First-principles data

| crystal | symmetry | system | theory | remark | result |
|---|---|---|---|---|---|
| GeS2 | I-42d | +1% biaxial strain in the (100) plane | MS0 | - | computed min. direct gap 3.382 eV |
| Ir2Sn2SeS | Pc | -2.4% biaxial strain in the (010) plane | DFT (r2SCAN) | - | computed min. direct gap 1.061 eV |
| Rb₂SrCdBi₂ | P4̄m2 | - | r2SCAN+D4+SOC | doubtful: the gap is so narrow that the bands may be crossed or inverted | computed min. direct gap 0.093 eV |
| MgCd2ZnS4 | P-42m | on the lattice of MgCd2ZnSe4 | DFT (PBEsol) | - | computed min. direct gap 1.282 eV |
| Na₃TaF₈ | C2/c | at p = 8 GPa | evGW0@PBEsol | - | computed min. direct gap 10.20 eV |
| BaScSnF | P4/nmm | - | B1WC | - | computed min. direct gap 1.342 eV |
| C₁₀H₁₀O₂S₂ | C2/c | -0.75% equibiaxial strain in (010) | r2SCAN+D3(BJ) | - | computed min. direct gap 3.807 eV |
| C₈H₁₀N₁₄O₄ | P1̄ | - | OFR2 | - | computed min. direct gap 2.250 eV |
| BaSrSe₂O₈ | P3̄m1 | in the BaSrS₂O₈ lattice | DFT (LDA) | - | computed min. direct gap 3.967 eV |
| FePTe | P2₁/c | - | DFT (PBEsol) | - | computed min. direct gap 0.924 eV |
| C₅H₅NS₃ | P1̄ | - | HISS | - | computed min. direct gap 3.183 eV |
| Ga₃Al₂P₄Sb | Imm2 | +3% equibiaxial strain in (001) | evGW0@PBEsol | - | computed min. direct gap 1.388 eV |
| La₂WO₆ | Pmn2₁ | - | HISS | - | computed min. direct gap 5.092 eV; hole conductivity effective mass (directional harmonic mean) 2.373 m_e |
| Zn₄SSePo₂ | I4̄2m | - | hybrid DFT (HSE06) | - | computed min. direct gap 0.965 eV |
| SnZnHf2O6 | R3 | - | hybrid DFT (HSE06) | - | computed min. direct gap 4.428 eV; median energy of optical transitions 8.733 eV |
| Li₂TiF₆ | P4₂/mnm | (100) in-plane biaxial strain of +2.4%, no out-of-plane cell relaxation | HSE12 | - | computed min. direct gap 7.334 eV |
| Ba₃Mg₂Cu₂As₄ | P3̄m1 | +1% strain applied along the [112̄0] axis | TASK | - | computed min. direct gap 1.277 eV |
| CuCNSe | P6₃mc | - | TPSSh | - | computed min. direct gap 2.894 eV; median energy of optical transitions 6.373 eV |
| Sc₄Se₃Te₃ | R3̄m | - | r2SCANh | - | computed min. direct gap 1.867 eV |
| KLiTlSb | R3m | - | PBEsol+D3(BJ) | doubtful: the gap is so narrow that the bands may be crossed or inverted | computed min. direct gap 1.098 eV |
| Al₈N₄AsP₃ | Cm | - | TPSSh | - | computed min. direct gap 0.602 eV |
| LaAlTiO₅ | C2/c | in the LaAlSiO₅ lattice | DFT (r2SCAN) | - | computed min. direct gap 4.085 eV |
| MgHgS₂ | Cm | -2% equibiaxial strain in (001) | r2SCANh | - | computed min. direct gap 2.061 eV |
| CoI₃ | C2/m | -1.6% strain applied along the [010] axis | SCAN0 | - | computed min. direct gap 2.531 eV |
| C₇H₇ClN₂S | P1̄ | at p = 2 GPa | PBEsol+D3(BJ) | - | computed min. direct gap 3.212 eV |
| Pb₃CdSe₂Te₂ | R3̄m | - | B3PW91 | - | computed min. direct gap 1.594 eV |
| CaNb2O6 | P4/mmm | - | MN15 | - | computed min. direct gap 5.324 eV |
| InGa₃Sb₃As | R3m | - | M05 | - | computed min. direct gap 1.141 eV |
| Ca₂BiI | R3̄m | in the Sr₂BiI lattice | evGW0@PBEsol | - | computed min. direct gap 1.810 eV |
| CsKO2 | C2/c | - | evGW0@r2SCAN | - | computed min. direct gap 4.294 eV |
| C₂H₁₂N₁₂O₄ | C2/c | - | r2SCAN+D4 | - | computed min. direct gap 2.341 eV |
| CaZrN2 | R-3m | - | evGW0@r2SCAN | - | computed min. direct gap 2.020 eV |